Calculated properties

CH3CHOH adsorbed on Mo(110) precovered with 1.1 PhMe per nm², 1.75 nm² cell
functional: rev-vdW-DF2
O-H bond length within the adsorbate: 0.98 Å